Computed values

| Compound | Symmetry | System | Theory | Remark | a<sub>iso</sub>(¹⁷O) [MHz] | Anisotropic part b of the ¹⁷O hyperfine interaction (A∥ = a<sub>iso</sub> + 2b) [MHz] |
|---|---|---|---|---|---|---|
| hafnia (HfO<sub>2</sub>) | Pca2<sub>1</sub>, #29 | V<sub>O</sub>-C<sub>O</sub> pair, charge +1, spin 1/2, on the O site with 4 Hf at a mean 2.18 Å and the O site with 4 Hf at a mean 2.18 Å, about C1 symmetry, nucleus: O with 3 Hf at 2.02 to 2.21 Å, 2.51 Å from the atom with the most spin | r2SCAN on HSE06 geometries | this charge is never the stable one; the electron may be partly the host's own; in a test radical the isotropic part was over 25% off the all-electron value | -45.0 | -12.5 |